Calculated properties

According to TASK, a neutral Cs interstitial in Cs2MgCrH6 (P-3m1) (30-atom cell) has a calculated largest spacing between adjacent energy levels near the Fermi level of 1.538 eV and a calculated electronic gap between occupied and empty levels of 0.000 eV.
At the HSE level, a Nb-for-Ti substitution in triclinic Tl3TiOF5 (P1, triclinic) (1 out of 4) shows a lattice constant a of 6.133 Å, a length of lattice vector b of 6.329 Å, a c of 6.673 Å, a mean dopant–neighbour distance over the 6 closest atoms of 2.025 Å and an atomic volume change ΔΩ/Ω0 of 1.019 %.
According to HSE, a Pt-for-In substitution in rhombohedral silver indium diselenide (R-3m, rhombohedral) (1 out of 7) has a calculated largest spacing between adjacent energy levels near the Fermi level of 0.250 eV and a calculated electronic gap between occupied and empty levels of 0.000 eV. In the lab, undoped AgInSe2 (chalcopyrite, I-42d) shows a band gap of 1.24 eV (300 K).
According to SOGGA, a Ni-for-Ag substitution in chalcopyrite silver aluminium telluride (1 out of 8) (remark: doubtful) has a calculated largest spacing between adjacent energy levels near the Fermi level of 0.758 eV. When undoped AgAlTe2 (chalcopyrite, I-42d) is measured, the band gap is 2.27 eV (300 K).
According to MS0, a (101)-oriented surface of tetragonal Mg-Hf-Ir compound MgHf2Ir3 (P4/mmm, tetragonal) (film 6.0 angstroms in thickness) has a work function φ of 3.83 eV.
According to r2SCAN+rVV10, a Hf-for-Ti substitution in MoSi2-type Ti2Pd (I4/mmm, tetragonal) (1 out of 18) has a density of states within about 0.4 eV of the Fermi energy of 0.679 states/eV per atom.
According to SevenNet-l3i5 (machine-learned potential), a neutral Sb-on-Ti antisite defect in tetragonal titanium vanadium antimonide (TiV5Sb2) (P-4m2, tetragonal) (32-atom cell, μi = μi(pure element)) has a ΔEf of 2.10 eV.
According to r²SCAN, a (10-10) surface slab of hafnium zinc carbide (Hf2ZnC) (film thickness ~8 Å, plane indexed on the ordered lattice, Pb replacing the outermost Zn atoms) (remark: doubtful) has a density of states within about 0.2 eV of the Fermi energy of 0.434 states/eV per atom.
At the GGA-PBEsol level, a neutral N vacancy (site 2 of 4) in YScN2 (P2/m) (24-atom cell, from the pure elements) shows a ΔEf of 3.25 eV.
According to PET-OMat-S (machine-learned potential), orthorhombic Fe-Pt-Pd-Ni compound Fe5PtPdNi3 (Amm2, orthorhombic) has a lowest zone-center optical phonon frequency (negative if imaginary) of 94.40 cm⁻¹.
According to HSE, a (100)-oriented surface of orthorhombic lanthanum titanium trioxide (Pnma, orthorhombic) (film 8.4 angstroms in thickness) has a calculated band gap of 0.00 eV. As measured, bulk LaTiO3 (orthorhombic perovskite, Pbnm, Pnma) has a band gap of 0.2 eV.
According to HSE, an O-for-F substitution (next to 1 Ca and 2 V) in tetragonal calcium vanadium fluoride (CaVF4) (I41md, tetragonal) (1 out of 16) has a lattice constant a of 7.033 Å, a c of 6.766 Å, a mean dopant–neighbour distance over the 3 closest atoms of 2.032 Å and an atomic volume change ΔΩ/Ω0 of -1.945 %.
At the HSE level, a Pb-for-Bi substitution in orthorhombic Bi2OS2 (Ibam, orthorhombic) (1 out of 12) (remark: doubtful: it includes the strain energy of another functional's geometry) shows a substitution energy of 0.91 eV.
At the GGA-PBEsol level, hexagonal Sc-Ru-Co-Sn compound Sc3RuCo2Sn3 (P-62m, hexagonal) (remark: without LO-TO splitting) shows an ω_max(Γ) of 270 cm⁻¹.
At the EAM (force field) level, tetragonal Ta-Mo compound Ta3Mo2 (I4/mmm, tetragonal) shows a lowest zone-center optical phonon frequency (negative if imaginary) of 84.68 cm⁻¹.
According to WC, a (10-11)-oriented surface of rhombohedral indium tin bromide (InSnBr3) (R-3, rhombohedral) (film 12.8 angstroms in thickness) (remark: doubtful: it includes the strain energy of another functional's geometry) has a surface energy σ of 0.19 J m-2.
According to SCAN+rVV10, the (001) surface of AmP (Fm-3m) (11.3 Å film) (remark: doubtful: it includes the strain energy of another functional's geometry) has a surface energy σ of 1.04 J m-2.
At the HSE level, a neutral missing P atom (site 3 of 3) in rhombohedral In4P3Sb (R3m, rhombohedral) (32 atoms per supercell) shows a calculated electronic gap between occupied and empty levels of 0.000 eV.
According to r²SCAN, a neutral missing Zn atom in monoclinic ZnPVO5 (C2/c, monoclinic) (32-atom cell, μi = μi(pure element)) has a ΔEf of 1.16 eV.
At the r2SCAN+D3(BJ) level, a nanosheet of monoclinic SbSeCl (P21/m, monoclinic) (1-layer) (remark: doubtful: it relaxed to a cell whose proportions differ from the given one's by over 8%) shows an electron affinity of 5.36 eV.
According to MGGAC, a neutral Ba vacancy (12-fold site) in Ba2Ta2O7 (Cmcm) (44-atom cell) has a calculated largest spacing between adjacent energy levels near the Fermi level of 3.440 eV and a calculated electronic gap between occupied and empty levels of 0.000 eV.
According to r²SCAN, a (11-20)-oriented surface of hexagonal Zr4C2SbS (P-6m2, hexagonal) (film 8.5 angstroms in thickness) has a work function φ of 3.60 eV.
According to r²SCAN, a Mo-for-Al substitution in Nb2AlC MAX phase (P63/mmc, hexagonal) (1 out of 8) has a density of states within about 0.4 eV of the Fermi energy of 0.414 states/eV per atom.
At the GGA-PBEsol level, rhombohedral lithium lead manganese chloride (Li2PbMnCl6) (R-3, rhombohedral) shows a directional harmonic mean hole mass ⟨1/mh*⟩⁻¹ of 0.900 m_0, a Hill shear modulus of 13.52 GPa, a VRH Young's modulus of 35.10 GPa, a c11 of 46.72 GPa, a c12 of 16.94 GPa and a c13 of 20.49 GPa.